Computed values

PET-OMat-S+D3(BJ) (machine-learned potential) predicts that GaSBr (space group Pmmn) has an energy of formation of -0.82 eV per atom. SevenNet-0+D3(BJ) (machine-learned potential) gives Hf3S5Se (space group Cm) an energy of formation of -1.64 eV per atom. PBE gives Sn3PbF8 (space group Pm-3m) (remark: doubtful: it includes the strain energy of another functional's geometry) an energy of formation of -2.21 eV per atom. SevenNet-0 (machine-learned potential) gives YFeNi3Pt (space group P-6m2) an energy of formation of -0.38 eV per atom. LDA predicts that a freestanding sheet of ordered As2Se2.5S0.5 (remark: doubtful: it relaxed to a cell whose proportions differ from the given one's by over 8%) has an energy of formation of 0.01 eV per atom. PBEsol gives Ta5NbC2N4 (space group Imm2) (remark: doubtful: it includes the strain energy of another functional's geometry) an energy of formation of -1.17 eV per atom. MACE-MPA-0 (machine-learned potential) gives ZrFe6SiGe5 (space group P-6m2) an energy of formation of -0.31 eV per atom. SevenNet-0 (machine-learned potential) predicts that ZrSnGeSiO8 (space group Pm) has an energy of formation of -2.23 eV per atom. rSCAN predicts that sulvanite-type Cu3TaS4 (remark: doubtful: it includes the strain energy of another functional's geometry) has an energy of formation of -0.74 eV per atom. SevenNet-0 (machine-learned potential) gives HfTi2Ni3Sn3 (space group Imm2) an energy of formation of -0.56 eV per atom. r2SCAN gives Li2GeO3 (space group Cmc21) (remark: doubtful: it includes the strain energy of another functional's geometry) an energy of formation of -2.09 eV per atom. LDA predicts that TiNbMn2Fe2 (space group Cmc2_1) has an energy of formation of -0.32 eV per atom. PBEsol+D3 gives ordered Zn0.5Cd0.5Al2Se4 (space group C2) an energy of formation of -0.80 eV per atom. PET-OMat-S+D3(BJ) (machine-learned potential) gives InGaAlSb3 (space group Pm) an energy of formation of -0.05 eV per atom. rev-vdW-DF2 predicts that ordered Sn0.5Ge0.5Bi2Te4 (space group C2/m) has an energy of formation of -0.22 eV per atom. PBEsol predicts that ordered Pt3Si1.5Ge0.5 (space group C2/m) has an energy of formation of -0.63 eV per atom. PBEsol+D3 gives ordered Sn2Si0.5Ge0.5N4 (space group Pm) (remark: doubtful: it includes the strain energy of another functional's geometry) an energy of formation of -0.06 eV per atom. PBE predicts that ordered NiGe0.5Si0.5 (space group Pmc2_1) (remark: doubtful: it includes the strain energy of another functional's geometry) has an energy of formation of -0.34 eV per atom. MACE-MPA-0 (machine-learned potential) predicts that Ni3Al5 (space group P4/mmm) has an energy of formation of -0.42 eV per atom. LDA gives Pd2TeSeS2 (space group P21) (remark: doubtful: it includes the strain energy of another functional's geometry) an energy of formation of -0.31 eV per atom. LDA gives GaBAs2 (space group R3m) (remark: doubtful: it includes the strain energy of another functional's geometry) an energy of formation of 0.04 eV per atom. PBE predicts that a freestanding sheet of Td-WTe2 (1 layer) (remark: doubtful: it includes the strain energy of another functional's geometry) has an energy of formation of -0.11 eV per atom. PBE+D3(BJ) predicts that WVS4 (space group P-6m2) has an energy of formation of -0.97 eV per atom. LAK gives CdI2-type HfS2 (remark: doubtful: it includes the strain energy of another functional's geometry) an energy of formation of -1.84 eV per atom. SevenNet-0 (machine-learned potential) gives ordered Ca0.5Ba0.5HfO3 (space group Amm2) an energy of formation of -3.37 eV per atom. revTPSS gives C40 NbSi2 (space group P6222) (remark: doubtful: it includes the strain energy of another functional's geometry) an energy of formation of -0.70 eV per atom. Experiment gives it a formation enthalpy of -138 kJ/mol, or -0.477 eV/atom (298 K). rSCAN gives ordered SrZr0.5Ti0.5O3 (space group P4mm) (remark: doubtful: it includes the strain energy of another functional's geometry) an energy of formation of -3.55 eV per atom. r2SCAN+D3(BJ) predicts that AgBiBa6N2 (space group P-6m2) has an energy of formation of -0.75 eV per atom. LDA gives ordered Sc0.8Al0.1In0.1N (space group P2/m) an energy of formation of -1.98 eV per atom. WC predicts that ordered AlAs0.6Sb0.4 (space group C2) (remark: doubtful: it includes the strain energy of another functional's geometry) has an energy of formation of -0.31 eV per atom. PBEsol predicts that ordered Sc0.5Ga0.5YN2 (space group Pm) has an energy of formation of -1.30 eV per atom. LDA gives Ti2Ru2IrRhAl2 (space group I4mm) (remark: doubtful: it includes the strain energy of another functional's geometry) an energy of formation of -0.88 eV per atom.